DFT results

Q: What does LAK on r2SCAN geometries give for an O atom (bonded to 1 Ga and 3 Zn; 2.82 Å from the defect) at an O vacancy holding two H (charge 0; as two H on metals; the missing O was bonded to 2 Ga and 1 Zn; nearest metals Ga at 1.8 Å, Zn at 2.0 Å, Zn at 3.0 Å, Zn at 3.1 Å and Ga at 3.2 Å) in amorphous Ga-Zn oxide (Ga:Zn = 1:1) (remark: such values missed their lab check; a learned potential made the glass; includes a lasting rearrangement of the glass)?
A: The ¹⁷O QCC (C_Q) is -2.62 MHz.

Q: What does LAK on r2SCAN geometries give for an O atom (neighbours Ga at 2.01 Å (which has 4 O), Zn at 2.05 Å (4 O), Zn at 2.06 Å (4 O), In at 2.23 Å (6 O); 2.28 Å from the defect) at an O vacancy (charge +2; the missing O was bonded to 2 Ga and 2 Zn; nearest metals Ga at 1.7 Å, Zn at 2.1 Å, Ga at 2.5 Å, Zn at 2.7 Å and Ga at 3.1 Å) in amorphous InGaZnO4 of low density (4.75 g/cm³) (remark: such values missed their lab check; a learned potential made the glass; includes a lasting rearrangement of the glass; the sign means little, as η is near 1)?
A: The ¹⁷O QCC (C_Q) is 3.79 MHz and the asymmetry parameter of the nuclear quadrupole interaction is 0.92.

Q: What does HSE06 on r2SCAN geometries give for an O atom (bonded to 3 Ga at 1.84 to 1.89 Å) in amorphous gallium-zinc oxide (5:1 Ga:Zn) (defect-free, melt-quenched sample 6) (remark: such values missed their lab check; a learned potential made the glass)?
A: The ¹⁷O QCC (C_Q) is 6.34 MHz.

Q: What does HSE06 on r2SCAN geometries give for an O atom (bonded to 1 In and 2 Ga; 2.75 Å from the defect) at an O vacancy holding one H (charge +1; as H on metal; the missing O was bonded to 1 In and 2 Ga; nearest metals Ga at 1.8 Å, Ga at 2.0 Å, In at 2.6 Å, In at 3.3 Å and In at 3.3 Å) in amorphous indium-gallium oxide (2:1 In:Ga) (remark: such values missed their lab check; a learned potential made the glass)?
A: The ¹⁷O QCC (C_Q) is 5.62 MHz.

Q: What does LAK on r2SCAN geometries give for an O atom (bonded to 1 In, 1 Ga and 1 Zn; 3.50 Å from the defect) at an O vacancy holding two H (charge +2; as one H on metal and a hydroxyl; the missing O was bonded to 2 In and 2 Zn; nearest metals Zn at 1.9 Å, In at 2.2 Å, In at 2.5 Å, Zn at 2.6 Å and Ga at 3.3 Å) in amorphous In-Ga-Zn oxide (In:Ga:Zn = 1:1:2) (remark: such values missed their lab check; a learned potential made the glass)?
A: The ¹⁷O QCC (C_Q) is 4.88 MHz.

Task: estimate the HSE06 on r2SCAN geometries result for an O atom (bonded to 1 In, 1 Ga and 1 Zn; 3.46 Å from the defect) at an O vacancy (charge 0; the missing O was bonded to 2 Ga and 1 Zn; nearest metals Ga at 1.5 Å, Zn at 1.8 Å, In at 2.5 Å, Ga at 3.0 Å and Zn at 3.2 Å) in amorphous mixed oxide of indium, gallium and zinc in the atomic proportions 2:3:1 (remark: such values missed their lab check; a learned potential made the glass; the sign means little, as η is near 1).
Answer: ¹⁷O QCC (C_Q) -3.23 MHz

Task: estimate the LAK on r2SCAN geometries result for an O atom (bonded to 3 In and 1 Zn; 2.82 Å from the defect) at an O vacancy (charge +2; the missing O was bonded to 1 In, 2 Ga and 1 Zn; nearest metals Zn at 2.2 Å, Ga at 2.3 Å, Ga at 2.4 Å, In at 2.5 Å and Zn at 3.4 Å) in amorphous mixed oxide of indium, gallium and zinc in the atomic proportions 3:1:2 (remark: such values missed their lab check; a learned potential made the glass).
Answer: ¹⁷O QCC (C_Q) -2.85 MHz

Q: What does DFT-r2SCAN give for an O atom (bonded to 4 In at 2.10 to 2.41 Å) in amorphous In-Zn oxide (In:Zn = 5:1) (defect-free, quenched sample 7) (remark: such values missed their lab check; a learned potential made the glass; the sign means little, as η is near 1)?
A: The ¹⁷O QCC (C_Q) is 3.18 MHz and the asymmetry parameter of the nuclear quadrupole interaction is 0.92.

Task: estimate the DFT-r2SCAN result for an O atom (bonded to 1 In, 2 Ga and 1 Zn at 1.87 to 2.33 Å) in amorphous mixed oxide of indium, gallium and zinc in the atomic proportions 1:4:1 (defect-free, melt-quenched sample 8) (remark: such values missed their lab check; a learned potential made the glass; the sign means little, as η is near 1).
Answer: ¹⁷O QCC (C_Q) -3.47 MHz and asymmetry parameter of the nuclear quadrupole interaction 0.95

Q: What does HSE06 on r2SCAN geometries give for an O atom (bonded to 3 In and 1 Ga; 3.06 Å from the defect) at an O vacancy holding one H (charge +1; as H on metal; the missing O was bonded to 1 In, 1 Ga and 2 Zn; nearest metals In at 2.0 Å, Zn at 2.1 Å, Zn at 2.3 Å, Ga at 2.5 Å and In at 3.6 Å) in amorphous mixed oxide of indium, gallium and zinc in the atomic proportions 3:2:1 (remark: such values missed their lab check; a learned potential made the glass; includes a lasting rearrangement of the glass)?
A: The ¹⁷O QCC (C_Q) is 3.11 MHz.

Q: What does LAK on r2SCAN geometries give for an O atom (bonded to 2 Ga and 2 Zn; 3.30 Å from the defect) at an O vacancy (charge 0; the missing O was bonded to 2 Ga and 1 Zn; nearest metals Zn at 1.6 Å, Ga at 1.7 Å, Ga at 2.3 Å, Ga at 2.8 Å and Zn at 3.7 Å) in amorphous In-Ga-Zn oxide (In:Ga:Zn = 1:2:1) (remark: such values missed their lab check; a learned potential made the glass)?
A: The ¹⁷O QCC (C_Q) is 3.23 MHz.

Task: estimate the DFT-r2SCAN result for an O atom (bonded to 3 Ga at 1.82 to 2.02 Å) in amorphous indium-gallium oxide (1:5 In:Ga) (defect-free, melt-quenched sample 7) (remark: such values missed their lab check; a learned potential made the glass).
Answer: ¹⁷O QCC (C_Q) 4.79 MHz and asymmetry parameter of the nuclear quadrupole interaction 0.74